First-principles data

Task: estimate the r²SCAN result for AgZn$_{3}$Al [Cm].
Answer: mean Bader basin volume V$_{Bader}$ of Ag 18.3 Å³, mean Bader basin volume V$_{Bader}$ of Zn 15.1 Å³ and mean Bader basin volume V$_{Bader}$ of Al 12.3 Å³

Task: estimate the r²SCAN result for CaZnGa$_{2}$Al [I$\bar{4}$m2].
Answer: mean Bader basin volume V$_{Bader}$ of Ca 14.3 Å³, mean Bader basin volume V$_{Bader}$ of Zn 18.1 Å³, mean Bader basin volume V$_{Bader}$ of Ga 25.6 Å³ and mean Bader basin volume V$_{Bader}$ of Al 11.9 Å³

Q: What does r²SCAN give for Cr$_{3}$Mn$_{3}$B$_{8}$ [Pmm2]?
A: The mean Bader basin volume V$_{Bader}$ of Cr is 8.8 Å³, the mean Bader basin volume V$_{Bader}$ of Mn is 8.4 Å³ and the mean Bader basin volume V$_{Bader}$ of B is 7.7 Å³.

Q: What does r2SCAN+U give for Ag$_{3}$FeF$_{8}$ [P1]?
A: The mean Bader basin volume V$_{Bader}$ of Ag is 18.1 Å³, the mean Bader basin volume V$_{Bader}$ of Fe is 7.3 Å³ and the mean Bader basin volume V$_{Bader}$ of F is 15.3 Å³.

Task: estimate the r²SCAN result for YScAl$_{2}$ [Fm$\bar{3}$m].
Answer: mean Bader basin volume V$_{Bader}$ of Y 17.0 Å³, mean Bader basin volume V$_{Bader}$ of Sc 13.2 Å³ and mean Bader basin volume V$_{Bader}$ of Al 27.4 Å³

Task: estimate the r²SCAN result for Pd$_{4}$AgP [C2/c].
Answer: mean Bader basin volume V$_{Bader}$ of Pd 16.7 Å³, mean Bader basin volume V$_{Bader}$ of Ag 16.9 Å³ and mean Bader basin volume V$_{Bader}$ of P 11.6 Å³

Task: estimate the r2SCAN+rVV10 result for BaMg6Bi4 [I4/mmm].
Answer: mean Bader basin volume V$_{Bader}$ of Ba 31.5 Å³, mean Bader basin volume V$_{Bader}$ of Mg 9.5 Å³ and mean Bader basin volume V$_{Bader}$ of Bi 60.1 Å³

Q: What does r²SCAN give for MnCoP$_{2}$ [Pmn2$_{1}$]?
A: The mean Bader basin volume V$_{Bader}$ of Mn is 9.1 Å³, the mean Bader basin volume V$_{Bader}$ of Co is 9.7 Å³ and the mean Bader basin volume V$_{Bader}$ of P is 13.9 Å³.